Computed values

WC predicts that BiSn<sub>3</sub>Rh<sub>6</sub>Sr [P-6m2] has an electronic DOS in a window of about ±0.4 eV centered on the Fermi energy of 0.496 states/eV per atom.
r2SCAN gives SnPt<sub>3</sub>Sb<sub>2</sub> [Cmcm] an electronic DOS in a window of about ±0.4 eV centered on the Fermi energy of 0.418 states/eV per atom.
PBEsol gives Co<sub>12</sub>NbTaTi<sub>2</sub> [P4/mmm] an electronic DOS in a window of about ±0.4 eV centered on the Fermi energy of 1.254 states/eV per atom.
LDA gives Zr<sub>6</sub>GeSb<sub>2</sub> [P-6] an electronic DOS in a window of about ±0.4 eV centered on the Fermi energy of 0.651 states/eV per atom.
r2SCAN+SOC predicts that Hf<sub>2</sub>Te [C2/m] ((001)-plane biaxial strain: +3%) has an electronic DOS in a window of about ±0.4 eV centered on the Fermi energy of 0.669 states/eV per atom.
r2SCAN gives tungsten pentoxide [C2/c] ((001)-plane biaxial strain: -1%) an electronic DOS in a window of about ±0.4 eV centered on the Fermi energy of 0.356 states/eV per atom, a strain energy of 2.905 meV atom⁻¹ and an average in-plane stress (tensile positive) of -3.794 GPa.
PBEsol+SOC gives Sn<sub>3</sub>U [P4/mmm] an electronic DOS in a window of about ±0.4 eV centered on the Fermi energy of 1.369 states/eV per atom, a largest on-site spin moment of 1.386 Bohr magnetons and a magnitude of the largest atomic orbital magnetic moment of 1.938 Bohr magnetons.
optPBE-vdW predicts that Al<sub>7</sub>Ta<sub>6</sub> [R-3m] (-3% uniaxial strain parallel to [11-20]) has an electronic DOS in a window of about ±0.4 eV centered on the Fermi energy of 0.599 states/eV per atom, a strain energy of 11.99 meV atom⁻¹ and a uniaxial stress (tension positive) of -8.083 GPa.
MS-B86bl gives CuNi<sub>3</sub> [Pmmn] an electronic DOS in a window of about ±0.4 eV centered on the Fermi energy of 1.007 states/eV per atom, a near-E<sub>F</sub> spin polarization of -59.94 % and a largest on-site spin moment of 0.656 Bohr magnetons.
r2SCAN gives Sn<sub>4</sub>Co<sub>3</sub> [C2/m] (treated as non-magnetic) an electronic DOS in a window of about ±0.4 eV centered on the Fermi energy of 0.919 states/eV per atom.
PBEsol predicts that AuCu<sub>2</sub>Ag<sub>5</sub> [Pm] has an electronic DOS in a window of about ±0.4 eV centered on the Fermi energy of 0.279 states/eV per atom and an energy per atom referenced to the Pmm2 atomic arrangement of 18.78 meV atom⁻¹.
HSE06 gives Pd<sub>8</sub>Mn [I4/mmm] (ferromagnetic (101) sheets with alternating magnetization) an electronic DOS in a window of about ±0.4 eV centered on the Fermi energy of 0.541 states/eV per atom, a near-E<sub>F</sub> spin polarization of -51.07 % and a largest on-site spin moment of 4.561 Bohr magnetons.